Computed values

Ir(111) on SiO2(0001) (quartz structure) / r2SCAN+rVV10 / interfacial separation: 3.23 Å
hafnium(10-10)/single-layer tin selenide / r2SCAN+rVV10 (remark: the sheet didn't stay whole) / interfacial spacing: 1.682 Å